{"compound": "PuTcB₂", "space_group": "#62", "method": "r2SCAN", "minimum B–B interatomic distance [angstrom]": 1.79, "Tc–B nearest-neighbor distance [angstrom]": 2.27, "Pu–B nearest-neighbor distance [angstrom]": 2.65}
{"compound": "LiMnScF₆", "space_group": "#163", "method": "r2SCAN+U", "convex hull distance ΔE_hull [meV/atom]": 13, "density [g/cm^3]": 3.44}
{"compound": "Hf₂Ag", "space_group": "#139", "method": "r2SCAN", "remark": "metallic, and in good metals electrons carry most of the heat", "κ_el at room temperature from the Wiedemann–Franz relation [W/m-K]": 40, "B/G ratio": 2.08, "v_l [km/s]": 3.97, "shear sound velocity [km/s]": 2.15, "average acoustic velocity [km/s]": 2.39, "Debye temperature θ_D [K]": 261, "lower limit of lattice thermal conductivity [W/m-K]": 0.61}
{"compound": "B19 WIr", "method": "r2SCAN", "electronic density of states at the Fermi level N(E_F) [per eV per atom]": 0.59}
{"compound": "Ba₃MnSb₂O₉", "space_group": "#15", "method": "r2SCAN+U", "average partial charge on barium by Bader partitioning [e]": 1.62, "average partial charge on manganese by Bader partitioning [e]": 1.60, "average partial charge on antimony by Bader partitioning [e]": 2.95, "average partial charge on oxygen by Bader partitioning [e]": -1.37}
{"compound": "La3Ir2Ga3", "space_group": "Cmcm", "method": "r2SCAN", "heat of formation [eV atom⁻¹]": -0.8}
{"compound": "CaBiFe₂O₆", "space_group": "#146", "method": "r2SCAN+U", "Fe–O nearest-neighbor distance [angstrom]": 1.96, "Bi–O nearest-neighbor distance [angstrom]": 2.26, "Ca–O nearest-neighbor distance [angstrom]": 2.32}
{"compound": "Cs₂MgVCl₆", "space_group": "#164", "method": "r2SCAN+U+rVV10", "Mg–Cl nearest-neighbor distance [angstrom]": 2.49, "V–Cl nearest-neighbor distance [angstrom]": 2.49, "Cs–Cl nearest-neighbor distance [angstrom]": 3.59}
{"compound": "LaCu5Al7", "space_group": "Imm2", "method": "r2SCAN", "unscreened intraband plasma energy [eV]": 4.74, "unscreened plasma energy (minimum over polarisation directions) [eV]": 4.28, "lowest plasmon frequency [eV]": 15.03, "plasmonic quality factor −ε_1/ε_2 at 633 nm": 0.06, "solar-weighted absorptance of an optically thick sample [%]": 36, "T_lum (film thickness 10 nm) [%]": 14}
{"compound": "Mg₇Pt₂Au₂", "space_group": "#44", "method": "r2SCAN", "elastic stiffness C11 [GPa]": 122, "elastic stiffness C12 [GPa]": 75.6, "elastic stiffness C13 [GPa]": 68.0, "elastic stiffness C22 [GPa]": 109, "elastic stiffness C23 [GPa]": 55.5, "elastic stiffness C33 [GPa]": 85.5}
{"compound": "Rb₃MoBr₆", "space_group": "#14", "method": "r2SCAN+U+rVV10", "Mo–Br nearest-neighbor distance [angstrom]": 2.62, "Rb–Br nearest-neighbor distance [angstrom]": 3.26}
{"compound": "BaMgPd2", "space_group": "Pmmn", "method": "r2SCAN", "Mg–Pd nearest-neighbor distance [angstrom]": 2.67, "Ba–Pd nearest-neighbor distance [angstrom]": 3.30}